First-principles data

MACE-MPA-0 (machine-learned potential) run on WMo7N8 (Pmm2) finished: formation energy = -0.38 eV per atom
SevenNet-0+D3(BJ) (machine-learned potential) run on (001)-oriented zirconium titanate surface (P2/c, no. 13), 7.6 Å thick film finished: surface energy = 1.20 J/m²
LDA run on SnSi2CGe2 (P3m1, no. 156), As replacing Ge (3-fold site), (0001) biaxial strain ε_∥ = -2% (ordered-cell indexing), 1 of 8 sublattice sites (remark: doubtful) finished: net spin moment of the cell = 0.000 μB, largest spin moment on one atom = 0.000 μB
r2SCAN+rVV10 run on Ni2Cl3Br (C2/m), sheet, 2 layers finished: ionization potential = 6.89 eV
rev-vdW-DF2 run on Co3Cl5Br (Cm, no. 8) finished: density = 3.872 g/cm³, mean distance to the nearest neighbour = 2.421 Å, lattice constant a = 15.39 Å, lattice constant b = 3.521 Å, lattice constant c = 7.081 Å, β of the conventional cell = 104.0 °
r2SCAN+D3(BJ) run on (100)-oriented indium oxide surface (C2/m, no. 12), 12.9 Å thick film finished: electron affinity = 5.38 eV [experimental value: In2O3 (Ia-3): electron affinity 4.5 eV]
LAK run on ZrN (P63/mmc), neutral N vacancy, under +0.8% of biaxial strain in the (0001) plane, 36-atom cell, Zr-rich (remark: doubtful: it includes the strain energy of another functional's geometry) finished: formation energy = -0.14 eV
LDA run on Co3NiSi8 (Pm-3m, no. 221) finished: density of states within about 0.4 eV of the Fermi level = 0.270 states/eV per atom